First-principles data

Crystal	Space group	System	expt.	Theory	Remark	Electron affinity [eV]
ordered In$_{0.8}$Ga$_{0.2}$As	#44	(100) surface, 6.5-Å-thick slab	-	SCAN	-	4.42
GaInSeTe	#156	ultrathin sheet, 3-layer stack	-	PBE+D3(BJ)	doubtful	4.49
Cs2GeF6	Fm-3m	(110) surface, 6.5 Å film	-	PBE0@PBE	-	1.23
magnesium telluride	-	film with its surfaces parallel to the (001) planes, approximately 12 Å thick, with S on the outermost Te sites	-	r2SCAN+SOC	-	3.15
ordered Ge$_{0.5}$Si$_{0.5}$O$_2$	#14	(001) surface, 4.7-Å-thick slab	-	HSEsol	-	3.50
Hg2SeTe	P3m1	(11-20) surface, 9.1 Å film	-	WC	-	4.40
WMoS3Se	Cm	sheet, 1 layer	-	r2SCAN	doubtful	3.72
ordered Hf$_{0.5}$Ti$_{0.5}$O$_2$	#141	(110) surface, 7.1-Å-thick slab	-	PBEsol	-	4.45
niobium pentoxide	#59	(010) surface, 13.0-Å-thick slab	Nb2O5 (phase not stated): electron affinity = 4.25 eV (from conduction band minimum versus vacuum)	r2SCAN	-	4.36
tetradymite-type Bi$_2$SeTe$_2$	#166	ultrathin sheet, layer count 1	-	PBE+D3(BJ)	-	4.46
Al$_2$AsInP$_2$	#156	(11-20) surface, 8.0-Å-thick slab	-	HSE06@PBE	-	3.90
In2GaP3	P3m1	(11-20) surface, 4.1 Å film	-	HSE06@PBE	-	3.39
rocksalt magnesium sulfide	-	(001) surface, 12.9-Å-thick slab	-	PBE	-	2.79
AsBeK$_4$P	#160	(11-20) surface, 5.7-Å-thick slab	-	RPBE+D3	-	1.45
antifluorite potassium sulfide	-	(111) surface, 8.6-Å-thick slab	-	PBE	-	1.19
ordered Ge$_{0.25}$Si$_{0.75}$	#63	(110) surface, H-terminated 19.0 Å slab	-	PBEsol	-	3.94
O$_2$PbSn	#99	ultrathin sheet, 2-layer stack	-	HSE06	doubtful	4.32
AsClInLi	#160	(11-20) surface, 8.4-Å-thick slab	-	SCAN	-	3.51
AlN$_3$Sc$_2$	-	film with its surfaces parallel to the (10-10) planes, ~8 Å thick ({211} of the parent cubic lattice), outermost Sc replaced by Ga	-	PBE	-	5.15
hexagonal cadmium telluride	-	(11-20) surface, 11.5-Å-thick slab	CdTe (zinc blende, F-43m): electron affinity = 4.3 eV	PBEsol	-	3.84
LiGaSe2	R3m	(11-20) surface, 8.1 Å film	-	MS2	-	4.27
BiSbTe3	C2/m	sheet, 2 layers	-	PBE0@PBE	-	3.99
Cu$_2$GaO$_4$Sc	#164	(11-20) surface, 7.7-Å-thick slab	-	PBEsol	-	3.43
AlGa$_2$In$_3$Se$_4$Te$_2$	-	ultrathin sheet	-	r2SCAN+rVV10	doubtful	3.74